According to r2SCAN+rVV10, a (001) slab of In₂HgTe₂ (P2₁/m, #11) (Te-terminated, with In beneath) has a work function of 4.45 eV.

At the HSE06 level, Si on Ga's site in Ag2GaBS4 (I-4) shows a transition level above valence band (+1/-1) of 2.10 eV and a transition level below conduction band (+1/-1) of 0.72 eV.